Computed values

Nb2SeS3Br4 in Cm, two-dimensional (2D) nanosheet, 3L
functional: MACE-MPA-0+D3(BJ) (machine-learned potential)
cleaving energy: 0.38 J/m²

HfNbS4 in P2/m, two-dimensional (2D) nanosheet, 3L
functional: PBE+D3(BJ)
cleaving energy: 0.54 J/m²